Simulation summary

B3LYP-D4/C-PCM run on the third transition state in the aqueous cleavage of the Si-Si bond of SiH(SiH3)2-SiH3 (a cluster model of silicon) by OH⁻, 4 further explicit waters, etchant at 1 mol/L, associative path; at this point: H transfer finished: Si-Si distance (bond to the leaving group) = 4.062 Å, magnitude of the imaginary frequency = 812 cm-1
B3LYP-D4/C-PCM run on first saddle point on the aqueous pathway for Si-Si bond cleavage in SiH2(SiH3)-SiH3 (Si cluster model) by HF, 2 further explicit waters, etchant at 1 mol/L, associative path; at this point: Si-F forms and 2 H transfers finished: Si-Si distance (bond to the leaving group) = 2.350 Å, magnitude of the imaginary frequency = 84 cm-1, Si-F distance (forming bond) = 1.797 Å, angle between the forming bond and the bond to the leaving group = 93 degrees
B3LYP-D4/C-PCM run on second transition state (TS2) of Si–Si bond oxidation by H2O2 in water, Si(SiH3)(OH)2–SiH3 cluster model of Si, 2 further explicit waters, etchant at 1 mol/L, multistep oxidation; at this point: H transfer finished: Si-Si distance (bond to the leaving group) = 2.372 Å, magnitude of the imaginary frequency = 522 cm-1
B3LYP-D4/C-PCM run on third transition state in the aqueous cleavage of the Si-Si bond of SiF3-SiH(SiH3)2 (a cluster model of silicon) by water, 3 further explicit waters, in pure water, associative path; at this point: Si-O breaks and H transfer finished: Si-Si distance (bond to the leaving group) = 2.350 Å, magnitude of the imaginary frequency = 63 cm-1
B3LYP-D4/C-PCM run on first transition state in the aqueous oxidation of the Si-Si bond of Si(NH2)3-SiH3 (a cluster model of silicon-rich nitride) by HO2⁻, 3 further explicit waters, etchant at 1 mol/L, multistep oxidation; at this point: Si-O forms finished: Si-Si distance (bond to the leaving group) = 2.351 Å, magnitude of the imaginary frequency = 89 cm-1, Si-O distance (forming bond) = 2.369 Å, angle between the forming bond and the bond to the leaving group = 81 degrees
B3LYP-D4/C-PCM run on second transition state of HF2⁻-induced Si-Si bond cleavage in the Si cluster model SiF3-SiH2OH in aqueous solution, 3 further explicit waters, etchant at 1 mol/L, associative path; at this point: Si-F forms and H transfer finished: Si-Si distance (bond to the leaving group) = 2.348 Å, magnitude of the imaginary frequency = 166 cm-1, Si-F distance (forming bond) = 2.359 Å, angle between the forming bond and the bond to the leaving group = 79 degrees
B3LYP-D4/C-PCM run on third transition state in the aqueous cleavage of the Si-Si bond of SiH(OH)-Si on an edge of a ten-atom cage cut from silicon and capped with H, as on a (100) face (a cluster model of silicon) by F⁻ with NH4⁺, 3 further explicit waters, etchant at 1 mol/L, its parts already together, associative path; at this point: H transfer finished: Si-Si distance (bond to the leaving group) = 4.155 Å, magnitude of the imaginary frequency = 960 cm-1
B3LYP-D4/C-PCM run on first intermediate in the aqueous oxidation of the Si-Si bond of SiF3-SiH3 (a cluster model of silicon) by H2O2 with NH3, 3 further explicit waters, etchant at 1 mol/L, its parts already together, multistep oxidation; at this point: adduct finished: Si-Si distance (bond to the leaving group) = 2.342 Å, Si-O distance (new bond) = 1.931 Å, angle between the new bond and the bond to the leaving group = 88 degrees
B3LYP-D4/C-PCM run on intermediate in the aqueous cleavage of the Si-Si bond of SiF3-Si(OH)3 (a cluster model of silicon) by water, 3 further explicit waters, in pure water, associative path; at this point: adduct finished: Si-Si distance (bond to the leaving group) = 2.345 Å, Si-O distance (new bond) = 1.695 Å, angle between the new bond and the bond to the leaving group = 120 degrees
B3LYP-D4/C-PCM run on second transition state (TS2) of Si–Si bond oxidation by H2SO5 in water, SiH(SiH3)(OH)–SiH3 cluster model of Si, 3 further explicit waters, etchant at 1 mol/L, its parts already together, multistep oxidation; at this point: 2 Si-O bonds form, Si-Si breaks, O-O breaks and H transfer finished: Si-Si distance (bond to the leaving group) = 2.448 Å, magnitude of the imaginary frequency = 503 cm-1, Si-O distance (forming bond) = 2.866 Å, angle between the forming bond and the bond to the leaving group = 105 degrees
B3LYP-D4/C-PCM run on second transition state in the aqueous cleavage of the Si-Si bond of SiF-Si at a corner of a ten-atom cage cut from silicon and capped with H, as on a (111) face (a cluster model of silicon) by OH⁻ with N(CH3)4⁺, 3 further explicit waters, etchant at 1 mol/L, its parts already together, associative path; at this point: Si-Si breaks and H transfer finished: Si-Si distance (bond to the leaving group) = 4.075 Å, magnitude of the imaginary frequency = 790 cm-1